Calculated properties

Within TASK, B19 AuTi martensite (+0.75% uniaxial strain along [010]) is found to have a magnetic moment per atom of 0.76 μB per atom.
Within optPBE-vdW, FeCuSr$_2$O$_3$Se [P4/nmm, tetragonal] is found to have a magnetic moment per atom of 0.53 μB per atom.
Within PBEsol, nickel sodium copper oxide (NiNa$_2$CuO$_4$) [P2/m, monoclinic] (remark: doubtful: two programs disagree under PBEsol) is found to have a magnetic moment per atom of 0.27 μB per atom.
Within PBEsol, the Fe-Co-Ni compound Fe$_4$CoNi$_3$ [P4mm, tetragonal] (+3% biaxial strain in the (100) plane, other dimensions held) is found to have a magnetic moment per atom of 1.71 μB per atom.
Within r2SCAN, the Mo-Co-Cu compound Mo$_3$Co$_2$Cu$_3$ [R32, rhombohedral] (on the lattice of Mo3Rh2Cu3) is found to have a magnetic moment per atom of 0.29 μB per atom.
tetragonal Ruddlesden–Popper Mn$_2$Ca$_3$O$_7$ was studied in LDA (remark: not the ground state), where its magnetic moment per atom equals 0.50 μB per atom.
rubidium titanium vanadium fluoride (Rb$_4$TiVF$_{10}$) [C2/m, monoclinic] was studied in HSE06, where its magnetic moment per atom equals 0.19 μB per atom.
Within r2SCAN, the Hf-V compound HfV [Pm-3m, cubic] (spins parallel) is found to have a magnetic moment per atom of 1.45 μB per atom.
CuLaSb$_2$O$_7$Cl [P4/mmm, tetragonal] (at 6 GPa) was studied in PBEsol+SOC, where its magnetic moment per atom equals 0.08 μB per atom.
the V-Re-Fe compound VReFe$_4$ [F-43m, cubic] (-2% biaxial strain in the (001) plane) was studied in LDA, where its magnetic moment per atom equals 0.46 μB per atom.
iron palladium sulfide (FePdS$_2$) [P-6m2, hexagonal] (on the lattice of VPdS2) was studied in PBEsol+SOC, where its magnetic moment per atom equals 0.49 μB per atom.
nickel oxide (NiO) [I4/mmm, tetragonal] (spins up-up-down) was studied in HSE06, where its magnetic moment per atom equals 0.33 μB per atom.
Sc5MnPd4 [P4/mmm] (spins alternating (001) planes) was studied in MS0, where its magnetic moment per atom equals 0.00 μB per atom.
iron indium tin oxide (FeIn$_2$SnO$_6$) [R-3, rhombohedral] (spins alternating (10-10) planes) was studied in HISS, where its magnetic moment per atom equals 0.00 μB per atom.
barium copper manganese sulfide (BaCuMnS$_3$) [P2$_1$/m, monoclinic] was studied in r2SCAN, where its magnetic moment per atom equals 0.67 μB per atom.
Within PBEsol, vanadium molybdenum oxide (VMoO$_5$) [P4/n, tetragonal] is found to have a magnetic moment per atom of 0.09 μB per atom.